Crystal; Space group; Case; Functional; Remark; ¹⁷⁷Hf Fermi contact hyperfine interaction [MHz]; Dipolar ¹⁷⁷Hf hyperfine coupling constant T (A∥ = a_iso + 2T) [MHz]
HfO2; Pca21; F on O's site next to Zr on Hf's site, charge 0, spin 1/2, on the O site with 3 Hf at a mean 2.10 Å, about C1 symmetry, nucleus: Hf with 7 O at 2.04 to 2.26 Å, 3.48 Å from the atom with the most spin; DD-PBE0 on HSE06 geometries; "hardly checked against measurements for such a metal; the electron may be partly the host's own; the isotropic part lacks core polarization"; 8.11; -0.24